First-principles data

Co2La2O3S2 (space group #139) was studied in HSE06 (remark: not the ground state; doubtful), where its computed energy band gap equals 1.3 eV.
AlCuSTe (space group #9) (+3% biaxial strain in the (001) plane) was studied in PET-OMAD-S+D3(BJ) (machine-learned potential), where its strain energy per atom equals 7.479 meV/atom and its half-trace of the in-plane stress tensor (compression negative) equals 1.948 GPa.
ThCr2Si2-type Zn2BaP2 was studied in optB88-vdW, where its D(E) averaged from about 0.2 eV below to about 0.2 eV above E_F equals 0.033 states/eV per atom.
Tl2Ga2Se3Te (space group R3m) (+0.8% biaxial strain in the (0001) plane) was studied in HSE06+D3(BJ), where its computed energy band gap equals 0.4 eV.
Pd3B2 (space group #167) was studied in r2SCAN, where its V/N equals 12 Å^3/atom.
Within r2SCAN, AlVO4 (aluminium vanadate) (space group #216) (+2% biaxial strain in the (001) plane, other dimensions held) is found to have a lowest Γ-point phonon frequency excluding acoustic modes (imaginary reported as negative) of 105.5 1/cm.
Within HSE06, KBr2 (space group #12) (remark: without LO-TO splitting) is found to have a highest Γ-point phonon frequency of 201 1/cm.
MgZnGa (space group F-43m) was studied in r2SCAN, where its lattice constant a equals 6.083 angstrom, its ρ_calc equals 4.705 g/cm^3 and its mean distance to the closest neighbouring atom equals 2.634 angstrom.
Within MACE-MPA-0 (machine-learned potential), ZnCd4SSeTe3 (space group Cm) is found to have a lowest Γ-point phonon frequency excluding acoustic modes (imaginary reported as negative) of 35.78 1/cm.
Within PBEsol, BiSn6Au3Sb2 (space group #12) (+1.5% uniaxial strain along [001]) is found to have a lowest Γ-point phonon frequency excluding acoustic modes (imaginary reported as negative) of 32.53 1/cm.
TeP2O6F2 (space group #147) (+1% biaxial strain in the (0001) plane, other dimensions held) was studied in rVV10 (remark: without LO-TO splitting), where its highest Γ-point phonon frequency equals 999 1/cm.
Within B3LYP, Ta3NbAs4 (space group C2) is found to have a TaAs–NbAs mixing energy (I41md endmembers as reference) of -1.657 meV/atom.
Within PBEsol, Mn2FeCoAs8 (space group C2/m) is found to have a ρ_calc of 7.598 g/cm^3, a mean distance to the closest neighbouring atom of 2.352 angstrom, a lattice constant a of 10.56 angstrom, a lattice parameter b of 5.718 angstrom, a c of 7.954 angstrom and a conventional-cell β of 131.4 degrees.
Au2Ti3Ta (space group #38) was studied in HSE06, where its lowest Γ-point phonon frequency excluding acoustic modes (imaginary reported as negative) equals 49.87 1/cm.
Within r2SCAN+rVV10, 2H-vanadium disulfide is found to have a ρ_calc of 3.595 g/cm^3, a mean distance to the closest neighbouring atom of 2.356 angstrom, a lattice constant a of 3.174 angstrom, a c of 12.18 angstrom and a ⟨d⟩ from the S site to its 3 NNs of 2.356 angstrom.
Within r2SCAN+D3(BJ)-ATM, In6NP2As3 (space group #156) (-1% biaxial strain in the (0001) plane) is found to have a V/N of 25 Å^3/atom.